First-principles data

Calculations on the etch step (*Si)2(*SiH)Si(OH) + HF(g) → (*Si)2(*SiH)SiF + H2O(g) (HF replacing OH) on Si(100)-(2×1), with one OH and one H on each dimer, and every OH on the same side of the row (1.18 nm² cell) with ωB97M-V//r²SCAN+rVV10 (remark: not checked against measurements) yield an adsorption energy before reaction (negative if bound) of -0.66 eV, a reaction energy (from the separated reactants to the separated products) of -0.33 eV, a reaction energy (from the separated reactants to the adsorbed products, before desorption) of -0.76 eV and a desorption energy of the gaseous product of 0.43 eV.
With rev-vdW-DF2//r²SCAN+rVV10, we obtain for the reaction NH2* + aniline → NHPh* + NH3 (surface group's replacement) on NH2-terminated α-cristobalite SiO2(101) (4.9 groups per nm²) (1.63 nm² cell) (remark: not checked against measurements; the surface is metastable, as it has a lower form) an adsorption energy before reaction (negative if bound) of -0.68 eV, a reaction energy (from the separated reactants to the separated products) of -0.22 eV, a reaction energy (from the separated reactants to the adsorbed products, before desorption) of -0.64 eV and a desorption energy of the gaseous product of 0.42 eV.